[r2SCAN] Cu2(PO4)F in C2/c: single-axis rms displacement u_rms (Cu, 298 K) = 0.096 Å, single-axis rms displacement u_rms (P, 298 K) = 0.064 Å, single-axis rms displacement u_rms (O, 298 K) = 0.089 Å, single-axis rms displacement u_rms (F, 298 K) = 0.111 Å
[r2SCAN] I₃NaO₈ in P4̄: single-axis rms displacement u_rms (Na, 298 K) = 0.152 Å, single-axis rms displacement u_rms (I, 298 K) = 0.111 Å, single-axis rms displacement u_rms (O, 298 K) = 0.146 Å
[r²SCAN+rVV10] MgSc₂Te₄ in Fd3̄m: single-axis rms displacement u_rms (Mg, 298 K) = 0.122 Å, single-axis rms displacement u_rms (Sc, 298 K) = 0.119 Å, single-axis rms displacement u_rms (Te, 298 K) = 0.113 Å
[r2SCAN] GaPt₂SbTi₂ in I4̄2d: single-axis rms displacement u_rms (Ti, 298 K) = 0.067 Å, single-axis rms displacement u_rms (Pt, 298 K) = 0.065 Å, single-axis rms displacement u_rms (Ga, 298 K) = 0.074 Å, single-axis rms displacement u_rms (Sb, 298 K) = 0.066 Å
[r²SCAN+rVV10] Ba2ZnSbAs in P21/m: single-axis rms displacement u_rms (Ba, 298 K) = 0.123 Å, single-axis rms displacement u_rms (Zn, 298 K) = 0.123 Å, single-axis rms displacement u_rms (Sb, 298 K) = 0.117 Å, single-axis rms displacement u_rms (As, 298 K) = 0.115 Å
[r2SCAN] Al₂Cr₃CuS₈ in R3m: single-axis rms displacement u_rms (Cu, 298 K) = 0.096 Å, single-axis rms displacement u_rms (Al, 298 K) = 0.081 Å, single-axis rms displacement u_rms (Cr, 298 K) = 0.073 Å, single-axis rms displacement u_rms (S, 298 K) = 0.076 Å
[r2SCAN] Mg₂N₄SiTi in Pmn2₁: single-axis rms displacement u_rms (Mg, 298 K) = 0.072 Å, single-axis rms displacement u_rms (Ti, 298 K) = 0.059 Å, single-axis rms displacement u_rms (Si, 298 K) = 0.058 Å, single-axis rms displacement u_rms (N, 298 K) = 0.068 Å
[r2SCAN] HfNb2C3 in P-3m1: single-axis rms displacement u_rms (Hf, 298 K) = 0.048 Å, single-axis rms displacement u_rms (Nb, 298 K) = 0.052 Å, single-axis rms displacement u_rms (C, 298 K) = 0.058 Å